Formula, Space group, Case, Functional, Result
LiY₂RuO₆, "C2/m, #12", pressurized to 5 GPa, HSE06, distance from oxygen to the furthest atom in its first coordination sphere 2.191 Å; relative volume variation -4.456 %
tialite (Al₂TiO₅), -, uniaxial strain ε = +2% along [001], r2SCAN, distance from oxygen to the furthest atom in its first coordination sphere 2.176 Å; mean strain normal to the load axis -0.477 %
Sn₃O₄, "P2₁/c, #14", uniaxial strain ε = -1.5% along [001], r2SCAN+rVV10, distance from oxygen to the furthest atom in its first coordination sphere 2.112 Å; mean strain normal to the load axis 0.661 %
Ba₂LaIrO₆, "C2/m, #12", (001)-plane biaxial strain: +1%, r2SCAN, distance from oxygen to the furthest atom in its first coordination sphere 1.979 Å; out-of-plane strain ε⊥ for the (001) orientation -1.205 %
Sn₂SeSO₁₀, "C2, #5", pressurized to 6 GPa, HSE06, distance from oxygen to the furthest atom in its first coordination sphere 1.908 Å; relative volume variation -8.282 %
C₄H₄O₂, "P1̄, #2", pressurized to 2 GPa, HSE06+D3, distance from oxygen to the furthest atom in its first coordination sphere 1.237 Å; relative volume variation -11.91 %
CdCuZn₂O₄, "P2/m, #10", pressurized to 8 GPa, r2SCAN, distance from oxygen to the furthest atom in its first coordination sphere 2.326 Å; relative volume variation -4.433 %
LuSeO₃F, "P1̄, #2", (001)-plane biaxial strain: -0.5%, r2SCAN, distance from oxygen to the furthest atom in its first coordination sphere 1.733 Å; out-of-plane strain ε⊥ for the (001) orientation -0.114 %
Tl₂BiO₅, "C2/c, #15", uniaxial strain ε = -0.75% along [100], r2SCAN, distance from oxygen to the furthest atom in its first coordination sphere 2.568 Å; mean strain normal to the load axis 0.329 %
Ba₄NiBiO₈, "Cmmm, #65", -, r2SCAN, distance from oxygen to the furthest atom in its first coordination sphere 2.153 Å
Sr2Nb2O7, Cmc21, -3% biaxial strain in the (001) plane, r2SCAN, distance from oxygen to the furthest atom in its first coordination sphere 2.465 Å; out-of-plane strain ε⊥ for the (001) orientation 3.331 %
N-Nb₂O₅, "C2/m, #12", (001)-plane biaxial strain: -3.6%, HSE06, distance from oxygen to the furthest atom in its first coordination sphere 1.966 Å; out-of-plane strain ε⊥ for the (001) orientation 1.468 %